Q: What does r²SCAN+rVV10//rev-vdW-DF2 give for the reaction AlH3Cl* → AlH3* + Cl* on Al-terminated Al3Ta(110) (remark: this method puts whole depositions too far uphill)?
A: The reaction energy (each species adsorbed separately) is -0.01 eV.

Task: estimate the r²SCAN+rVV10 result for W(CO)6 on chlorinated rutile TiO2(110) (2.6 terminal Cl and 2.6 bridging Cl per nm²) (undissociated, 0.87 molecules/nm²).
Answer: net Bader charge on the adsorbate 0.02 e and vacuum level shift on adsorption -0.53 eV

Q: What does r²SCAN + spin-orbit coupling + Boltzmann transport with a constant relaxation time give for Li2AuSn2 in I41/amd (r2SCAN structure) (remark: the same calculation in r2SCAN missed its lab check on Hall coefficients for a constant mean free path)?
A: The ordinary weak-field Hall coefficient at 295 K (negative if electron-like) (field along a) is 3.34 ×10⁻¹⁰ m³/C, the ordinary weak-field Hall coefficient at 295 K (negative if electron-like) (field along c) is 1.18 ×10⁻¹⁰ m³/C and the ordinary weak-field Hall coefficient at 295 K (negative if electron-like) (averaged over directions) is 2.62 ×10⁻¹⁰ m³/C.

Task: estimate the r²SCAN with HSE06 band edges result for tantalum incorporated on the hafnium sublattice (Ta_Hf) in monoclinic HfO2 in No. 14 (optimal growth conditions for doping, Ta at -0.09 eV and Hf at -2.83 eV on a chemical-potential scale where the pure elements are 0) (remark: not converged with the cell's size; not checked against measurements).
Answer: formation energy with Fermi level at valence band top (charge -2) 11.32 eV

Q: What does r²SCAN + dilute-defect thermodynamics with r²SCAN vibrations give for antisite silicon on the hafnium sublattice (Si_Hf) in hafnium silicide (HfSi) in No. 62 (lowest-energy configuration found) (remark: not checked against measurements)?
A: The log10 of the equilibrium concentration per lattice site at 400 °C (stoichiometric crystal) is -23.8, the log10 of the equilibrium concentration per lattice site at 400 °C (0.2 at.% excess Hf) is -51.8 and the log10 of the equilibrium concentration per lattice site at 400 °C (0.2 at.% excess Si) is -2.7.

Q: What does r²SCAN+rVV10 give for the band of the Si-O stretch of OH bonded to Hf and Si (mixed with the motion of the slab's own bonds; one mode per cell) at the reacting site before the step O-HfCl3* + N2H4 → O-HfCl2(NHNH2)* + HCl (earlier: HfCl4 binds at O-H and loses Cl as HCl) on α-cristobalite SiO2(101) with 4.9 single silanols per nm² (1.6 nm² cell) (remark: less sure, as it couples to atoms that were held)?
A: The share of the named motion in the band is 65 %.

Q: What does HSE06-D3(BJ) on r²SCAN+rVV10 geometries give for a bilayer of α-In2Se3-type Ga2Se3 (fourfold side down) midway between AbBcA BcCaB and AbBcA CaAbC stacking (site order: bottom to top, uppercase = anion) (remark: not checked against measurements; sensitive to the layer spacing, which this method didn't relax)?
A: The energy relative to AbBcA BcCaB stacking is 29.13 meV per unit cell.

Task: estimate the DD-RSH-CAM result for Bi on Si's site in GeSi3 in P-4m2 (an ordered alloy, on the 2g site with 2 Si + 2 Ge neighbours at a mean 2.38 Å) (remark: a further charge may be stable; this method missed its lab check).
Answer: highest stable charge 1 e and lowest stable charge 0.00 e

Q: What does rev-vdW-DF2 on r²SCAN+rVV10 geometries give for a single K adatom on substrate-free graphene with a Stone-Wales defect (remark: the same calculation in r2SCAN+rVV10 missed its lab check)?
A: The binding energy (at its deepest site, against the free atom, positive if bound) is 1.67 eV, the energy relative to the free atom (at the transition state for passing through) is 10.13 eV, the energy relative to an adatom on the pristine sheet (at its deepest site) is -0.42 eV and the energy relative to an adatom on the pristine sheet (at the transition state for passing through) is 11.38 eV.

Q: What does optB88-vdW//r²SCAN+rVV10 give for the reaction Si-H* + Hf(MeCp)2Me(OMe) → Si-Me* + HfH(MeCp)2(OMe) (Hf(MeCp)2Me(OMe) = methoxo(methyl)bis(methylcyclopentadienyl)hafnium) on 2×1-reconstructed Si(100) with both atoms of each dimer terminated by one H apiece (1.18 nm² supercell) (remark: r2SCAN+rVV10 missed its lab check on barriers)?
A: The activation barrier (from the adsorbed state) is 1.46 eV and the transition-state energy (relative to the separated reactants) is 0.55 eV.

Q: What does HSE06 (partly with r²SCAN force constants) + T-matrix and Boltzmann transport give for F on O's site in rutile GeO2 in P42/mnm (charge +1, no free-carrier scattering, 1e20 defects/cm³) (remark: the same calculation in r2SCAN missed its lab check on dopants that give free carriers)?
A: The mean phonon-defect scattering rate from the mass change alone (1.5 THz) is 0.00025 ns⁻¹, the mean phonon-defect scattering rate from the mass change alone (2 THz) is 0.00078 ns⁻¹, the mean phonon-defect scattering rate from the mass change alone (3 THz) is 0.0037 ns⁻¹, the mean phonon-defect scattering rate from the mass change alone (4 THz) is 0.010 ns⁻¹, the mean phonon-defect scattering rate from the mass change alone (6 THz) is 0.084 ns⁻¹ and the mean phonon-defect scattering rate from the mass change alone (8 THz) is 0.76 ns⁻¹.

Task: estimate the RPBE on rescaled PBEsol geometries result for the B step (close-packed, with a triangular microfacet) on the (111) surface of Al3Sc (L12 structure, unreconstructed, one layer high, from the vicinal (221) surface with terraces 8.3 Å wide, second lowest-energy edge termination in PBEsol at midway chemical potentials, whose least coordinated atom is Al with 7 neighbours, with 0.33 fewer Sc atoms per period than the crystal and its terraces would have) (remark: such dipoles came out smaller than the few measured ones).
Answer: step dipole moment per period (positive if it lowers the work function) 0.235 D

Q: What does r²SCAN give for the (10-12)[1-210] symmetric tilt grain boundary in hcp Ru (extension normal to the interface at 0 K, in-plane cell vectors frozen, 32-site bicrystal, minimum width 2.7 Å, interfaces 13 Å apart, 450 eV kinetic energy cutoff, strain relative to the solute-free bicrystal length, tensile stress positive) (remark: not fully relaxed)?
A: The normal stress (at 13.5% strain) is 22.0 GPa and the normal stress (at 15% strain) is 25.6 GPa.

Q: What does transition-state theory on r²SCAN+rVV10 (no better than guessing on published processes) give for the initial uptake of Si2H6 with no inhibitor on bare (100) face of silicon (asymmetric dimers, p(2×2) periodicity) versus noncrystalline SiO2 carrying 4.1 OH groups per square nanometre (precursor gas at 10 Pa) (remark: this method missed its lab check on sticking probabilities; first steps on ideal surfaces, not a film's selectivity; one patch of a glass that a learned potential made; the limits are for a further step that takes 1 s or no time; the slab has a lower form; this approach missed its lab check on selectivity)?
A: The lower limit of log10 of the uptake rate on bare Si over that on SiO2 (500 °C) is 8.4, the lower limit of log10 of the uptake rate on bare Si over that on SiO2 (600 °C) is 6.9, the upper limit of log10 of the uptake rate on bare Si over that on SiO2 (500 °C) is 9.8 and the upper limit of log10 of the uptake rate on bare Si over that on SiO2 (600 °C) is 8.7.

Q: What does LAK + Landauer transport give for the asymmetric 48.6° grain boundary (2 -5 0)/(-14 -1 8) (Σ87) in bcc Mo (remark: the same calculation in r2SCAN missed its lab check)?
A: The specific resistance is 0.942 fΩ m², the mean electron reflection probability (incident from the (2 -5 0) grain) is 52.9 %, the mean electron reflection probability (incident from the (-14 -1 8) grain) is 51.9 % and the Landauer conductance per area is 0.5568 ×10¹⁵ S/m².

Task: estimate the r²SCAN+rVV10 result for the reaction SiH3CH3(g) → SiH2CH3* + H* (dissociative adsorption; SiH2CH3 goes to the C atom and H to the Si atom) at the two atoms of one dimer (bare Si and bare C) on clean silicon (001) surface with a 2×1 reconstruction (2.36 nm² surface cell) (remark: this method missed its lab check on barriers).
Answer: activation barrier (from the adsorbed state) 0.10 eV, transition-state energy (relative to the separated reactants) -0.34 eV, reverse barrier 1.97 eV and overall barrier (largest rise from any state to a later one) 0.10 eV

Task: estimate the ωB97M-V/SMD//B3LYP-D4 with 12 explicit outer waters plus a DLPNO-CCSD(T) correction found without them result for the aqueous equilibrium [Au(H2O)2]⁺ + S2O3²⁻ ⇌ [Au(S2O3)(H2O)]⁻ + H2O (ligand, in any protonation state: thiosulfate) (remark: the same calculation in ωB97M-V/SMD missed its lab check; the method's mean absolute error on like measurements is 2.3 log units).
Answer: log10 of the binding constant at 25 °C 22.1

Q: What does rev-vdW-DF2//r²SCAN+rVV10 give for Pt(110) slab, initially bare, with Cl surface coverage of 6.9 atoms per square nanometre (0.87 nm² surface cell) (remark: its electronic state is in doubt; r2SCAN+rVV10 missed its lab check on level shifts; r2SCAN+rVV10's magnetism here may be an artefact)?
A: The work function is 6.29 eV and the change in work function from the unmodified surface is 0.72 eV.

Task: estimate the PBE0-D3(BJ)/SMD//B3LYP-D4 with no outer waters and a literature proton hydration energy result for the aqueous-phase conversion of [Sn(OH)3(H2O)3]⁺ to [Sn(OH)4(H2O)2] with release of H⁺ (remark: the same calculation in ωB97M-V/SMD missed its lab check; the method's mean absolute error on like measurements is 4.1 log units).
Answer: pKa at 25 °C 1.5

Q: What does r²SCAN with semicore states give for an In atom (bonded to 6 O at 2.06 to 2.24 Å) in a-InGaZnO4 cooled at a rate of 3 × 10¹² K/s (defect-free quenched configuration #1) (remark: such values missed their lab check, which had only other elements; a learned potential made the glass)?
A: The quadrupole coupling C_Q of ¹¹⁵In is -210 MHz.

Task: estimate the transition-state theory on PBEsol result for a single Cu adatom at a close-packed step on Cu(100) with 50% Ru in the edge row, at every other site (remark: the same calculation in r2SCAN+rVV10 missed its lab check on barriers; the added element's arrangement is assumed).
Answer: rate per path of hopping along the step's foot (25 °C) 7.6e+06 s⁻¹, rate per path of hopping along the step's foot (100 °C) 1.1e+08 s⁻¹, rate per path of hopping along the step's foot (250 °C) 2.1e+09 s⁻¹ and rate per path of hopping along the step's foot (400 °C) 1.1e+10 s⁻¹

Q: What does r²SCAN + spin-orbit coupling give for intermetallic Ni2In3 in No. 164 (remark: not checked against measurements)?
A: The Fermi surface area summed over both spins is 20.9 Å⁻², the mean Fermi velocity is 7.93 ×10⁵ m/s and the density of states at the Fermi level is 0.316 states/(eV atom).

Task: estimate the PBE0-D3(BJ)//ωB97X-D3(BJ) result for the gas-phase ion-pair formation e⁻ + ZrF(NMe2)2 → ZrF(NMe2)⁺ + NMe2⁻ + e⁻ (remark: not checked against measurements).
Answer: thermochemical threshold energy at 0 K 9.62 eV

Q: What does r²SCAN+rVV10 give for the ligand transfer F* + Si(CH3)3(NMe2) → NMe2* + SiF(CH3)3, which hands NMe2 to a top Al atom (originally bonded to 3 O and 3 F) on α-Al2O3(0001) slab with a fluorinated surface holding 15.3 F per nm² (1.37 nm² surface cell) (remark: this method missed its lab check on barriers; a higher saddle may lie on the way; a surface atom is also pulled from its site)?
A: The activation barrier (from the adsorbed state) is 2.54 eV, the transition-state energy (relative to the separated reactants) is 2.05 eV and the reverse barrier (from the adsorbed products) is 0.50 eV.